Computed values

Crystal	Symmetry	System	Theory	Remark	Result
clean Si(001)-(2×1) surface	-	band of the antisymmetric deformation of GeH3 bonded to Ge (2 modes per cell) at the reacting site after the step GeH4(g) → GeH3* + H* (at neighbouring atoms of two dimers in one row (bare Si and bare Ge)), supercell cross-section 2.4 nm²	PBEsol	the product may have lower forms	harmonic band position averaged over modes with intensities as weights 841 cm^-1
alpha-quartz silicon dioxide	P3$_2$21	O$_{i}$-C$_{Si}$ associate, charge 0, C1 symmetry, local vibrational mode: the 2nd highest of 5, in a phonon gap	PBEsol at r²SCAN's lattice	its lab check passed, but had no case like this	wave number within the harmonic approximation 1010 cm^-1
β-silicon nitride	-	N$_{Si}$ center, charge -1, C1 symmetry, local vibrational mode: the 2nd highest of 2 found about its light atoms, mostly of atoms other than the defect's N, in a phonon gap	RPBE at r²SCAN's lattice	its lab check passed, but had no case like this; the defect has a further local mode, which wasn't calculated	wave number within the harmonic approximation 798 cm^-1
monoclinic HfO2	P21/c	Ti on Hf's site next to interstitial O, charge +2, C1 symmetry, local vibrational mode: the only one	RPBE at r²SCAN's lattice	its lab check passed, but had no case like this; may lie within the host's longitudinal optical band	wave number within the harmonic approximation 804 cm^-1
alpha-Al2O3	R-3c	vacancy of O next to interstitial H, charge +1, C2 symmetry, local vibrational mode: the 2nd highest of 3	HSE06 at r²SCAN's lattice	the H fills the vacancy	wave number within the harmonic approximation 1136 cm^-1